The point defect Cr_{Ge} in tetragonal germania (charge +1, spin 1/2, about D2h symmetry, nucleus: Cr with 6 O at 1.84 to 1.88 Å, part of the defect and with the most spin) was studied in r²SCAN on HSE06 geometries (remark: transition-metal guests' couplings missed their lab check; the orbital term is left out, and may be large; in a test radical the isotropic part was over 25% off the all-electron value), where its ⁵³Cr dipolar hyperfine coupling A_dip (A∥ = A_iso + 2A_dip) equals 22.7 MHz.